## fluorinated wurtzite ZnO(10-10), with 11.9 F per nm², reaction Zn(OCH3)* + F* → Zn vacancy + ZnF(OCH3)(g) at a top Zn atom (originally bonded to 4 F and 1 O), 1.34 nm² cell
HSE06-D3(BJ)//r²SCAN+rVV10 results
remark: not checked against measurements; the surface is metastable, as it has a lower form
desorption energy of the etch product: 3.02 eV

## chlorinated monoclinic HfO2(-111), with 9.2 Cl per nm², reaction HfH2* + 2 Cl* → Hf vacancy + HfH2Cl2(g) at a top Hf atom (originally bonded to 4 O and 3 Cl), 1.31 nm² cell
RPBE//r²SCAN+rVV10 results
remark: not checked against measurements; includes the strain of a crowded layer; may include a rearrangement of the surface
desorption energy of the etch product: 1.92 eV

## five-coordinate site of α-AlF3(01-12), reaction Al(SCH3)2* + F* → Al vacancy + AlF(SCH3)2(g) at a top Al atom (originally bonded to 5 F), 1.92 nm² surface cell
rev-vdW-DF2//r²SCAN+rVV10 results
remark: not checked against measurements; a state may be metastable
desorption energy of the etch product: 4.44 eV

## fluorinated β-Ga2O3 (010) surface with an F coverage of 11.6 nm⁻², reaction Ga(dmae)2* + F* → Ga vacancy + GaF(dmae)2(g) (dmae = 2-dimethylaminoethoxide) at a top Ga atom (originally bonded to 3 F and 2 O), 1.37 nm² surface cell
HSE06-D3(BJ)//r²SCAN+rVV10 results
remark: not checked against measurements; a state may be metastable; the surface is metastable, as it has a lower form
desorption energy of the etch product: 5.36 eV

## F-terminated α-Al2O3(0001) (15.3 F/nm²), reaction Al(NMe2)3* → Al vacancy + Al(NMe2)3(g) at a top Al atom (originally bonded to 3 O and 3 F), 1.37 nm² surface cell
HSE06-D3(BJ)//r²SCAN+rVV10 results
remark: not checked against measurements; the last uptake includes an O atom's return to its site
desorption energy of the etch product: 1.20 eV